Computed values

Compound, Space group, Case, observed, Theory, Remark, Result
ordered SrCuGe0.5Si0.5, "P4mm, tetragonal", -, -, PBEsol, -, ρ(300 K) 29 micro-ohm cm
Zr2VB4, "Immm, orthorhombic", "biaxial ε_∥ = -2.4%, (001) plane", -, PET-OMAD-S (machine-learned potential), -, total energy per atom referenced to zero strain 14.34 meV atom⁻¹; direction-averaged in-plane stress σ_ip (positive for tension) -8.901 GPa
BaAgGa3, "Fmm2, orthorhombic", -, -, HISS, -, "near-Fermi-level density of states (DOS, window half-width ≈ 0.4 eV) 0.342 states/eV per atom"
Bi2O2Te, "I4/mmm, tetragonal", -, -, r²SCAN, doubtful: the gap is so narrow that the bands may be crossed or inverted, calculated band gap 0.1 eV
SrCaPtAu, C2, -, -, HSE06, -, calculated band gap 0.0 eV
ordered Sn0.125Ge0.25Si0.625, "Pmm2, orthorhombic", "biaxial ε_∥ = -1.2%, (100) plane", -, PET-OMat-S (machine-learned potential), -, total energy per atom referenced to zero strain 3.418 meV atom⁻¹; direction-averaged in-plane stress σ_ip (positive for tension) -1.956 GPa
K2NaSbO4, "I-4, tetragonal", -, -, LDA, doubtful: it relaxed to a cell whose proportions differ from the given one's by over 8%, atomic volume 17 Å^3/atom
MgSiO3, C2/m, +0.8% biaxial strain in the (001) plane, "unstrained MgSiO3 (enstatite, Pbca): band gap 8.8 eV (300 K, normal-incidence specular reflectance)", HSE06, -, calculated lowest direct band-gap energy E_dir 6.739 eV